First-principles data

Q: What does DFT (PBEsol) give for AlZn2Ni4Ge(1 1 2) surface [P4/mmm, no. 123] (non-spin-polarized)?
A: The work function Φ is 4.86 eV.

Task: estimate the HSE06 hybrid DFT result for Nb6Al2O11 [P-3m1, no. 164].
Answer: calculated lowest direct bandgap 2.02 eV

Q: What does r2SCAN meta-GGA give for tellurium pentoxide (Te2O5) [P2_1, no. 4]?
A: The calculated lowest direct bandgap is 2.58 eV.

Q: What does r2SCAN+rVV10 give for Ni3Th3As4 [I-43d, no. 220]?
A: The volume per atom is 19.2 Å^3/atom.

Q: What does r2SCAN meta-GGA give for AlAgY2O5(11-20) surface [P-6m2, no. 187]?
A: The VBM depth below vacuum is 4.72 eV.

Q: What does r2SCAN meta-GGA give for In20Nb7Zr [Amm2, no. 38]?
A: The mass density is 8.23 g/cm3, the E_compound − E_competing phases is -1 meV atom⁻¹, the E_coh per atom is 3.69 eV atom⁻¹ and the N(E_F) is 0.48 per eV per atom.

Q: What does r2SCAN meta-GGA give for CaCs2SiO4(1 1 0) surface [Pca2_1, no. 29]?
A: The surface energy σ is 1.10 J m⁻².

Task: estimate the HSE06 hybrid DFT result for In2CaRb2Cs2As4 [Pccm, no. 49].
Answer: calculated bandgap 1.28 eV